DFT results

We ran GGA-PBEsol on bcc Fe [Im-3m] (-0.8% uniaxial strain along [111]) and found that its magnetization M is 2.09 Bohr magnetons per atom. In the lab, unstrained Fe (Im-3m) shows a saturation moment per atom of 2.221 μB.

When the Y-Pd-Mn-Sn compound Y2PdMn3Sn4 [P-4m2, No. 115] is calculated with HSE12, the magnetization M is 1.36 Bohr magnetons per atom.